LAK on r2SCAN geometries predicts that a Zn atom (bonded to 5 O; 3.95 Å from the defect) at an O vacancy (charge +2; the missing O was bonded to 4 In; nearest metals In at 2.4 Å, In at 2.6 Å, In at 2.6 Å, In at 2.7 Å and Ga at 3.8 Å) in In-Ga-Zn oxide (amorphous, 3:2:1 metal atomic ratio) (remark: such values missed their lab check; a learned potential made the glass) has a nuclear quadrupole coupling constant C_Q of ⁶⁷Zn of 19.3 MHz.
r2SCAN with semicore states gives a Zn atom (bonded to 4 O at 1.95 to 1.99 Å) in In-Ga-Zn oxide (amorphous, 1:1:2 metal atomic ratio) (defect-free, quenched sample 2) (remark: such values missed their lab check; a learned potential made the glass) a nuclear quadrupole coupling constant C_Q of ⁶⁷Zn of -14.5 MHz.
r2SCAN gives a Zn atom (bonded to 3 O at 1.83 to 2.06 Å) in low-density amorphous structure of InGaZnO$_4$ at 4.75 grams per cubic centimetre (defect-free, quenched sample 6) (remark: such values missed their lab check; a learned potential made the glass; the sign means little, as η is near 1) a nuclear quadrupole coupling constant C_Q of ⁶⁷Zn of -42.7 MHz and a η (EFG) of 0.95.
HSE06 on r2SCAN geometries gives a Zn atom (neighbours O at 1.94, 1.96, 1.98 and 2.06 Å; nearest metal Zn at 2.92 Å; 2.43 Å from the defect) at interstitial H (charge +1; as a hydroxyl; nearest metals Zn at 2.4 Å, Zn at 2.5 Å, In at 2.5 Å, Zn at 2.5 Å and Ga at 2.6 Å) in In-Ga-Zn oxide (amorphous, 5:1:6 metal atomic ratio) (remark: such values missed their lab check; a learned potential made the glass; the sign means little, as η is near 1) a nuclear quadrupole coupling constant C_Q of ⁶⁷Zn of -15.8 MHz and a η (EFG) of 0.94.
r2SCAN predicts that a Zn atom (bonded to 4 O; 2.43 Å from the defect) at an O vacancy holding one H (charge -1; as H on metal; the missing O was bonded to 2 In and 2 Zn; nearest metals Zn at 1.8 Å, In at 2.0 Å, In at 2.3 Å, Zn at 2.4 Å and Zn at 3.3 Å) in amorphous In-Zn-O with In:Zn = 1:3 (remark: such values missed their lab check; a learned potential made the glass; it may ionize in a larger cell; metals trap two of the electrons, and in HSE06 such forms are almost never as stable as charge +1) has a nuclear quadrupole coupling constant C_Q of ⁶⁷Zn of 27.1 MHz and a η (EFG) of 0.83.
r2SCAN predicts that a Zn atom (bonded to 5 O; to 4 O without the defect; 2.51 Å from the defect) at interstitial H (charge +1; as a hydroxyl; nearest metals Zn at 2.5 Å, Zn at 2.5 Å, Zn at 2.5 Å, In at 2.6 Å and In at 2.7 Å) in In-Ga-Zn oxide (amorphous, 2:1:2 metal atomic ratio) (remark: such values missed their lab check; a learned potential made the glass; the structure isn't a minimum in HSE06) has a nuclear quadrupole coupling constant C_Q of ⁶⁷Zn of 9.4 MHz and a η (EFG) of 0.32.
HSE06 on r2SCAN geometries predicts that a Zn atom (bonded to 3 O; to 4 O without the defect; 1.60 Å from the defect) at an O vacancy (charge 0; the missing O was bonded to 4 Zn; nearest metals Zn at 1.6 Å, Zn at 1.7 Å, Zn at 1.8 Å, Zn at 1.9 Å and Zn at 2.7 Å) in In-Ga-Zn oxide (amorphous, 1:3:6 metal atomic ratio) (remark: such values missed their lab check; a learned potential made the glass) has a nuclear quadrupole coupling constant C_Q of ⁶⁷Zn of 15.8 MHz.
r2SCAN predicts that a Zn atom (bonded to 4 O; 3.88 Å from the defect) at an O vacancy (charge 0; the missing O was bonded to 4 Zn; nearest metals Zn at 1.4 Å, Zn at 1.7 Å, Zn at 2.1 Å, Zn at 2.5 Å and Zn at 3.6 Å) in amorphous In-Zn-O with In:Zn = 1:5 (remark: such values missed their lab check; a learned potential made the glass; the sign means little, as η is near 1) has a nuclear quadrupole coupling constant C_Q of ⁶⁷Zn of -8.3 MHz and a η (EFG) of 0.92.
r2SCAN predicts that a Zn atom (bonded to 4 O; 3.87 Å from the defect) (the higher in coupling of 2 such) at an O vacancy holding two H (charge 0; as two H on metals; the missing O was bonded to 1 Ga and 2 Zn; nearest metals Zn at 1.8 Å, Zn at 1.9 Å, Ga at 2.4 Å, Zn at 3.3 Å and Ga at 3.3 Å) in In-Ga-Zn oxide (amorphous, 1:1:4 metal atomic ratio) (remark: such values missed their lab check; a learned potential made the glass) has a nuclear quadrupole coupling constant C_Q of ⁶⁷Zn of 22.5 MHz and a η (EFG) of 0.30.
HSE06 on r2SCAN geometries gives a Zn atom (bonded to 5 O at 1.96 to 2.21 Å) in In-Ga-Zn oxide (amorphous, 3:1:2 metal atomic ratio) (defect-free, quenched sample 6) (remark: such values missed their lab check; a learned potential made the glass) a nuclear quadrupole coupling constant C_Q of ⁶⁷Zn of -19.1 MHz.
LAK on r2SCAN geometries gives a Zn atom (bonded to 4 O; 2.60 Å from the defect) at interstitial H (charge -1; as a hydroxyl; nearest metals In at 2.4 Å, Zn at 2.6 Å, In at 2.8 Å, In at 2.8 Å and In at 3.1 Å) in amorphous In-Ga-Zn oxide (In:Ga:Zn = 4:1:1) (remark: such values missed their lab check; a learned potential made the glass; metals trap two of the electrons, and in HSE06 such forms are almost never as stable as charge +1; includes a lasting rearrangement of the glass) a nuclear quadrupole coupling constant C_Q of ⁶⁷Zn of 29.1 MHz.
HSE06 on r2SCAN geometries gives a Zn atom (bonded to 4 O at 1.94 to 2.00 Å) in In-Ga-Zn oxide (amorphous, 4:2:3 metal atomic ratio) (defect-free, quenched sample 5) (remark: such values missed their lab check; a learned potential made the glass) a nuclear quadrupole coupling constant C_Q of ⁶⁷Zn of -16.0 MHz.
LAK on r2SCAN geometries predicts that a Zn atom (bonded to 4 O; 3.21 Å from the defect) at interstitial H (charge -1; as a hydroxyl; nearest metals In at 2.3 Å, In at 2.7 Å, Zn at 2.8 Å, In at 2.8 Å and Zn at 3.0 Å) in amorphous In-Zn-O with In:Zn = 1:1 (remark: such values missed their lab check; a learned potential made the glass; it may ionize in a larger cell; metals trap two of the electrons, and in HSE06 such forms are almost never as stable as charge +1; includes a lasting rearrangement of the glass) has a nuclear quadrupole coupling constant C_Q of ⁶⁷Zn of 13.9 MHz.
r2SCAN gives a Zn atom (bonded to 4 O; 2.74 Å from the defect) at an O vacancy (charge 0; the missing O was bonded to 2 In and 2 Zn; nearest metals Zn at 1.7 Å, Zn at 1.8 Å, In at 2.4 Å, In at 2.7 Å and Zn at 2.7 Å) in In-Ga-Zn oxide (amorphous, 5:1:3 metal atomic ratio) (remark: such values missed their lab check; a learned potential made the glass) a nuclear quadrupole coupling constant C_Q of ⁶⁷Zn of 24.5 MHz and a η (EFG) of 0.15.
r2SCAN predicts that a Zn atom (bonded to 4 O; to 5 O without the defect; 2.02 Å from the defect) at an O vacancy (charge 0; the missing O was bonded to 1 In, 1 Ga and 1 Zn; nearest metals Ga at 1.4 Å, In at 1.8 Å, Zn at 2.0 Å, In at 3.6 Å and In at 3.8 Å) in amorphous In-Ga-Zn oxide (In:Ga:Zn = 2:1:1) (remark: such values missed their lab check; a learned potential made the glass; the sign means little, as η is near 1) has a nuclear quadrupole coupling constant C_Q of ⁶⁷Zn of -16.7 MHz and a η (EFG) of 0.91.
LAK on r2SCAN geometries predicts that a Zn atom (bonded to 4 O; 3.43 Å from the defect) at interstitial H (charge -1; as H on metal; nearest metals Zn at 1.6 Å, Zn at 1.8 Å, Zn at 2.3 Å, Zn at 3.1 Å and In at 3.3 Å) in amorphous In-Zn-O with In:Zn = 1:2 (remark: such values missed their lab check; a learned potential made the glass; usually not the lowest form at this charge; includes a lasting rearrangement of the glass) has a nuclear quadrupole coupling constant C_Q of ⁶⁷Zn of 12.4 MHz.
r2SCAN with semicore states gives a Zn atom (bonded to 4 O at 1.88 to 2.05 Å) in amorphous In-Zn oxide (In:Zn = 2:1) (defect-free, quenched sample 1) (remark: such values missed their lab check; a learned potential made the glass; the sign means little, as η is near 1) a nuclear quadrupole coupling constant C_Q of ⁶⁷Zn of 20.8 MHz.